At the HSE06 hybrid DFT level, Be1 Ge1 Hg1 Se4 [No. 82] shows a volume per atom of 24.3 Å3/atom.
At the rev-vdW-DF2 level, O8 Se3 Te1 [No. 6] shows an absorption edge at α = 10 μm⁻¹ of 3.703 eV, a reflectance R at λ = 589 nm of 17.39 %, a refractive index at a wavelength of 589 nm of 2.431, an extinction coefficient k at 589 nm of 0.000, a refractive index at a wavelength of 193 nm of 1.736 and an extinction coefficient k at 193 nm of 1.614.
At the HISS level, Hf3 O1 P1 [No. 63] (on the lattice of Hf3PN) shows a calculated band gap Eg of 0.00 eV.
At the MACE-MPA-0+D3(BJ) (machine-learned potential) level, As1 Ba2 Bi2 Ca2 P1 Zn2 [No. 8] shows a bulk modulus B of 44 GPa.
According to PBEsol+SOC, Sb2 Sc1 [No. 129] has a N(E) within ~0.4 eV of EF of 0.583 states/eV per atom.
At the SevenNet-l3i5 (machine-learned potential) level, Fe5 Ni1 Pd3 Pt1 [No. 99] (remark: without LO-TO splitting) shows a highest-frequency Γ mode without LO–TO splitting of 334 cm^-1.
According to rev-vdW-DF2, S1 Se5 Sn1 Ti2 [No. 156] has a volume per atom of 22.8 Å3/atom.
At the r2SCAN meta-GGA level, La5AgS8 [I-4] (+0.8% biaxial strain in the (100) plane) shows a total energy per atom referenced to zero strain of 0.967 meV per atom and a mean in-plane stress σ∥ (positive = tensile) of 0.884 GPa.
According to r2SCAN+D3(BJ), W2VSnS8 [Imm2] has a maximum distance from S to its first-shell neighbors of 2.534 Å.
At the HSE06+D3(BJ) level, C10H2CuF12O4 [No. 2] (at 4 GPa) shows a total magnetic moment per atom of 0.03 Bohr magnetons per atom.
At the PBEsol+SOC level, α-O shows a total magnetic moment per atom of 1.00 Bohr magnetons per atom.
At the mBEEF level, Cu1 Mn3 [No. 59] (-2.25% uniaxial strain along [001]) (remark: doubtful) shows a total magnetic moment per atom of 0.78 Bohr magnetons per atom.